First-principles data

- initially bare monoclinic HfO2(-111), then modified (added HF: 3.1 per nm²), recoil ejection of HfF from the surface, kick along the outward normal to the group HfF as a whole, which has 5 Hf-O bonds to the surface and whose Hf lies 2.23 Å below the highest atom, 1.31 nm² cell at 0 K, one trajectory after a recoil of 25.49 eV, the departing fragment being the kicked atoms with any ligands that hung on them, less any that have broken away: r²SCAN molecular dynamics normal-component kinetic energy of the leaving fragment at 10.3 fs 23.87 eV, normal-component kinetic energy of the leaving fragment at 22.3 fs 20.55 eV, normal-component kinetic energy of the leaving fragment at 32.8 fs 17.38 eV, normal-component kinetic energy of the leaving fragment at 46.3 fs 13.34 eV, normal-component kinetic energy of the leaving fragment at 61.3 fs 9.58 eV, normal-component kinetic energy of the leaving fragment at 77.8 fs 7.47 eV